With r²SCAN+rVV10, we obtain for RbSrInBr6 (space group P-31c) a size of the Sr NMR quadrupolar coupling CQ of 17.3 MHz, a position of the highest-frequency peak in the strontium NQR spectrum of 2.89 MHz, an indium electric field gradient (Vzz) of -0.69 ×10²¹ V/m², a η of the EFG at In of 0.00, a size of the In NMR quadrupolar coupling CQ of 13.0 MHz and a position of the highest-frequency peak in the indium NQR spectrum of 2.16 MHz.
With r²SCAN+rVV10, we obtain for beta-CsSnBr3 an atomic volume of 38.0 Å³/atom.
With DFT-r2SCAN, we obtain for Ba2InSn7 (space group P-4m2) (remark: metallic, and in good metals electrons carry most of the heat) a bulk-to-shear modulus ratio of 4.70, a speed of longitudinal sound waves of 2.88 km s⁻¹, a shear sound velocity of 1.17 km s⁻¹, an average elastic wave velocity vm of 1.33 km s⁻¹, a θD of 124 K and a minimum lattice contribution to the thermal conductivity of 0.29 W m-1 K-1.
Calculations on beta-quartz GeO2 with DFT-r2SCAN yield a hole effective mass mh* in the (001) plane of 10 m0 and a hole mass parallel to the c-axis of 3.7 m0.
With DFT-r2SCAN, we obtain for Zr2Rh5Sn (space group Pbam) an ωp of 2.87 eV, a root mean square (RMS) electron velocity on the Fermi surface of 3.39 ×10⁵ m/s, a λ × ρ0 of 21.3 ×10⁻¹⁶ Ω m², a lowest Drude plasma frequency of 2.22 eV, a maximum Drude plasma frequency of 3.22 eV and a ρλ along the most favorable axis of 16.7 ×10⁻¹⁶ Ω m².
Calculations on WFe4Zn (space group F-43m) with DFT-r2SCAN yield a wavelength of the reflectance dip of 630 nm and a reflectivity at the dip wavelength of 53 %.
Calculations on C14H6CaCuN2O8 (space group P21/c) with r²SCAN+rVV10 yield a calcium electric field gradient (Vzz) of -2.11 ×10²¹ V/m², a η of the EFG at Ca of 0.38, a size of the Ca NMR quadrupolar coupling CQ of 2.08 MHz, a position of the highest-frequency peak in the calcium NQR spectrum of 0.440 MHz, a copper electric field gradient (Vzz) of 4.61 ×10²¹ V/m² and a η of the EFG at Cu of 0.84.
Calculations on ScNiPt4Ga2 (space group P4/mmm) with DFT-r2SCAN yield an ε2^inter(0.5 eV) of 31, an ε2^inter(0.75 eV) of 32, an ε2^inter(1 eV) of 40, an ε2^inter(1.25 eV) of 38, an ε2^inter(1.5 eV) of 34 and an ε2^inter(2 eV) of 22.
With DFT-r2SCAN, we obtain for Fe3Co5 (space group R-3m) a magnetic moment of 2.27 μB per atom.
Calculations on C18H17ClO2S (space group P-1) with r²SCAN+rVV10 yield a 2p-projected electron count per C site in the occupied bands of 2.8, a carbon 2p band centre (filled states only, valence band top at zero) of -5.03 eV, a 1s-projected electron count per H site in the occupied bands of 0.7, a hydrogen 1s band centre (filled states only, valence band top at zero) of -5.40 eV, a 2p-projected electron count per O site in the occupied bands of 4.5 and an oxygen 2p band centre (filled states only, valence band top at zero) of -4.34 eV.
With DFT-r2SCAN, we obtain for NbRhIrPt (space group Pmmm) an ε2^inter(3 eV) of 38 and an ε2^inter(5 eV) of 8.8.
Calculations on Nb2CuSb3 (space group P-4m2) with DFT-r2SCAN yield a theoretical band gap including spin-orbit coupling of 0.00 eV.
With r²SCAN+rVV10, we obtain for C14H32Br6P2Se (space group P-1) a shear modulus of 6.1 GPa, an E-modulus of 15.9 GPa, a Poisson's ratio ν of 0.31, a mass density of 2.24 g/cm³, a bulk modulus of 13.7 GPa and a universal elastic anisotropy (AU) of 2.5.
With r²SCAN+U, we obtain for Ba5Mn3O12F (space group P63/m) an average partial charge on barium by Bader partitioning of 1.65 e, an average partial charge on manganese by Bader partitioning of 1.95 e, an average partial charge on oxygen by Bader partitioning of -1.10 e and an average partial charge on fluorine by Bader partitioning of -0.88 e.
Calculations on LaSc3Zn2 (space group P4/mmm) with DFT-r2SCAN yield a shear modulus of 39.9 GPa, an E-modulus of 97.0 GPa, a Poisson's ratio ν of 0.22, a mass density of 5.00 g/cm³, a bulk modulus of 56.9 GPa and a universal elastic anisotropy (AU) of 0.51.
With DFT-r2SCAN, we obtain for V2Ru3Ge2 (space group R3m) a theoretical smallest valence-to-conduction band separation at the same k-point of 0.74 eV.
Calculations on Tl2GeBr2F2 (space group I4/mmm) with r²SCAN shifted to the HSE06 gap yield a direct absorption edge (α = 1 μm⁻¹) of 3.43 eV, a theoretical absorption edge offset above Eg of 0.27 eV, a direct absorption edge (α = 10 μm⁻¹) of 3.59 eV, a 589 nm absorption coefficient due to k-conserving transitions of 0.00 per μm and an ideal solar cell efficiency η (thickness L = 0.5 μm, direct absorption) of 1.4 %.
Calculations on NaSb (space group P21/c) with r²SCAN+rVV10 yield an average Bader volume of Na of 10.6 Å³ and an average Bader volume of Sb of 47.7 Å³.
Calculations on Mn3Co4Al (space group I4/mmm) with DFT-r2SCAN yield a d ln M/d ln V of 0.35 and a bulk modulus of 201 GPa.
Calculations on TiFeCo2Ir2Al2 (space group P-4m2) with DFT-r2SCAN yield a 3d-projected electron count per Ti site in the occupied bands of 2.9, a centroid of the occupied Ti 3d PDOS (EF = 0) of -3.04 eV, a 3d-projected electron count per Fe site in the occupied bands of 6.5, a centroid of the occupied Fe 3d PDOS (EF = 0) of -3.89 eV, a 3d-projected electron count per Co site in the occupied bands of 7.9 and a centroid of the occupied Co 3d PDOS (EF = 0) of -2.40 eV.
Calculations on Rb2GeOSeS (space group C2/m) with DFT-HSE06 yield a theoretical bandgap of 3.55 eV.
With r²SCAN+rVV10, we obtain for AgBiP2S6 (space group P-1) a C44 of 23.5 GPa, a C55 of 20.4 GPa, a C66 of 13.6 GPa, a C14 of 8.0 GPa, a C15 of 0.3 GPa and a C16 of -0.5 GPa.
Calculations on MoNiPt6 (space group C2/m) with DFT-r2SCAN yield a ρλ along the worst axis of 14.0 ×10⁻¹⁶ Ω m² and a degree of spin polarization of the current of 14 %.
Calculations on C26H28CoF2N4O10 (space group P-1) with r²SCAN+rVV10 shifted to the HSE06 gap yield a direct absorption edge (α = 1 μm⁻¹) of 4.82 eV, a theoretical absorption edge offset above Eg of 0.55 eV, a direct absorption edge (α = 10 μm⁻¹) of 6.48 eV, a 589 nm absorption coefficient due to k-conserving transitions of 0.00 per μm and an ideal solar cell efficiency η (thickness L = 0.5 μm, direct absorption) of 0.0 %.